According to HSE06, Y replacing Zr complexed with N replacing O in baddeleyite (ZrO2) (charge +3, spin 1/2, on the O site with 3 Zr at a mean 2.09 Å, about C1 symmetry, nucleus: O with 4 Zr at 2.13 to 2.27 Å, 2.56 Å from the atom with the most spin) has a smallest-magnitude principal value of the ¹⁷O hyperfine tensor of -6.00 MHz, an oxygen-17 hyperfine interaction tensor eigenvalue with the middle absolute value of -6.06 MHz, a ¹⁷O principal hyperfine coupling constant (largest in magnitude) of -15.7 MHz and a core-polarization contribution to the ¹⁷O isotropic hyperfine coupling constant of 2.28 MHz. According to HSE06, Os replacing Hf in monoclinic HfO2 in P21/c (charge +2, spin 1, about C1 symmetry, nucleus: O with 1 Os at 2.09 Å, 3 Hf at 2.22 to 2.30 Å and 2 O at 2.38 to 2.39 Å, 2.09 Å from the atom with the most spin) has a smallest-magnitude principal value of the ¹⁷O hyperfine tensor of -0.68 MHz, an oxygen-17 hyperfine interaction tensor eigenvalue with the middle absolute value of -3.79 MHz, a ¹⁷O principal hyperfine coupling constant (largest in magnitude) of 8.56 MHz and a core-polarization contribution to the ¹⁷O isotropic hyperfine coupling constant of -0.91 MHz. According to HSE06, Zn replacing Ga complexed with In replacing Ga in beta-Ga2O3 (charge 0, spin 1/2, on the Ga site with 4 O at a mean 1.84 Å and the Ga site with 6 O at a mean 2.00 Å, about Cs symmetry, nucleus: O with 2 Ga at 1.80 to 1.88 Å and 1 Zn at 1.88 Å, 2.98 Å from the atom with the most spin, mean of 2 alike) has a smallest-magnitude principal value of the ¹⁷O hyperfine tensor of 1.03 MHz, an oxygen-17 hyperfine interaction tensor eigenvalue with the middle absolute value of 1.15 MHz, a ¹⁷O principal hyperfine coupling constant (largest in magnitude) of -9.96 MHz and a core-polarization contribution to the ¹⁷O isotropic hyperfine coupling constant of 2.84 MHz. At the HSE06 level, Al on Ti's site next to Y on Ti's site in anatase TiO2 in I41/amd (charge -1, spin 1/2, about Cs symmetry, nucleus: O with 1 Al at 1.89 Å and 2 Ti at 1.89 to 1.99 Å, 2.64 Å from the atom with the most spin, mean of 2 alike) (remark: this charge is never the stable one) shows a smallest-magnitude principal value of the ¹⁷O hyperfine tensor of -3.43 MHz, an oxygen-17 hyperfine interaction tensor eigenvalue with the middle absolute value of -3.52 MHz, a ¹⁷O principal hyperfine coupling constant (largest in magnitude) of -20.3 MHz and a core-polarization contribution to the ¹⁷O isotropic hyperfine coupling constant of 4.48 MHz. According to HSE06, Mg replacing Al in theta-Al2O3 in C2/m (charge 0, spin 1/2, on the Al site with 6 O at a mean 1.93 Å, about C1 symmetry, nucleus: O with 2 Al at 1.72 to 1.73 Å and 1 Mg at 1.96 Å, 2.85 Å from the atom with the most spin) (remark: HSE06, which gave the structure, may spread the hole too far) has a smallest-magnitude principal value of the ¹⁷O hyperfine tensor of 0.62 MHz, an oxygen-17 hyperfine interaction tensor eigenvalue with the middle absolute value of 0.73 MHz, a ¹⁷O principal hyperfine coupling constant (largest in magnitude) of -17.5 MHz and a core-polarization contribution to the ¹⁷O isotropic hyperfine coupling constant of 4.80 MHz.